Task: estimate the HSE06 result for an N vacancy near the Si<sub>3</sub>N<sub>4</sub>/polar-GaN interfaces (1.4 Å into amorphous Si<sub>3</sub>N<sub>4</sub> from interface 2 (N face, (000-1), of GaN), site bonded to 3 Si) (remark: one site in one model; one charge is only metastable; this method missed its lab check; includes rebonding).
Answer: position of the vertical 0 → +1 level above the top of the valence band of GaN 1.22 eV, energy gained by relaxing the defect in charge state +1 from the geometry of charge state 0 2.09 eV and mass-weighted atomic displacement on charge capture or emission, ΔQ (+1/0) 8.2 amu^½ Å

Task: estimate the HSE06 result for missing O atom near the interface of an Al<sub>2</sub>O<sub>3</sub> film on GaN(0001) (3.1 Å into amorphous Al<sub>2</sub>O<sub>3</sub> from interface 1 (Ga face, (0001), of GaN), site bonded to 3 Al) (remark: one site in one model; a metastable level; this method missed its lab check).
Answer: position of the vertical +1 → 0 level above the top of the valence band of GaN 3.55 eV, energy gained by relaxing the defect in charge state 0 from the geometry of charge state +1 1.08 eV, position of the vertical 0 → +1 level above the top of the valence band of GaN 1.07 eV, energy gained by relaxing the defect in charge state +1 from the geometry of charge state 0 1.39 eV and mass-weighted atomic displacement on charge capture or emission, ΔQ (+1/0) 2.7 amu^½ Å

Task: estimate the HSE06 result for an N vacancy near the pseudomorphic Al<sub>0.25</sub>Ga<sub>0.75</sub>N/GaN(0001) interface (6.2-Å depth in GaN relative to interface 2, (000-1) (N-polar) GaN face adjoining Al<sub>0.25</sub>Ga<sub>0.75</sub>N, bonded to 4 Ga atoms) (remark: one site in one model; a metastable level; this method missed its lab check).
Answer: position of the vertical +2 → +1 level above the top of the valence band of GaN 1.35 eV, energy gained by relaxing the defect in charge state +1 from the geometry of charge state +2 0.94 eV, position of the vertical +1 → +2 level above the top of the valence band of GaN -0.37 eV, energy gained by relaxing the defect in charge state +2 from the geometry of charge state +1 0.78 eV and mass-weighted atomic displacement on charge capture or emission, ΔQ (+2/+1) 3.7 amu^½ Å

Task: estimate the HSE06 result for an N vacancy near the interface of SiO2 on the polar faces of GaN (1.3 Å into the GaN from interface 1, the Ga face, (0001), of GaN against SiO2, at a site bonded to 4 Ga) (remark: one site in one model; a metastable level; the defect moves or rebonds away from this site; includes a wider rearrangement of the stack; not converged with the cell's size; this method missed its lab check).
Answer: position of the vertical +3 → +2 level above the top of the valence band of GaN 3.11 eV, energy gained by relaxing the defect in charge state +2 from the geometry of charge state +3 1.07 eV, position of the vertical +2 → +3 level above the top of the valence band of GaN 0.63 eV, energy gained by relaxing the defect in charge state +3 from the geometry of charge state +2 1.41 eV and mass-weighted atomic displacement on charge capture or emission, ΔQ (+3/+2) 5.3 amu^½ Å